Within r2SCAN+U and HSE06, CrAl2F9 (space group P-3m1) is found to have a band center of the strongest IR absorption of 631 1/cm, an absolute infrared intensity of the most intense band of 2107 km/mol, a sum of infrared (IR) band intensities of 4928 km/mol and a highest polar longitudinal optical phonon frequency of 792 1/cm.

Ba3GaN3 (space group P63/m) was studied in r2SCAN, where its band center of the strongest IR absorption equals 361 1/cm, its absolute infrared intensity of the most intense band equals 2879 km/mol, its sum of infrared (IR) band intensities equals 6591 km/mol and its highest polar longitudinal optical phonon frequency equals 583 1/cm.

α-tin(II) selenide (space group Pnma) was studied in r2SCAN+rVV10 and r2SCAN, where its band center of the strongest IR absorption equals 117 1/cm, its absolute infrared intensity of the most intense band equals 307 km/mol, its sum of infrared (IR) band intensities equals 794 km/mol and its highest polar longitudinal optical phonon frequency equals 190 1/cm.

SnBa2CsS4Cl (space group I4/mcm) was studied in r2SCAN+rVV10 and r2SCAN, where its band center of the strongest IR absorption equals 361 1/cm, its absolute infrared intensity of the most intense band equals 603 km/mol, its sum of infrared (IR) band intensities equals 2489 km/mol and its highest polar longitudinal optical phonon frequency equals 407 1/cm.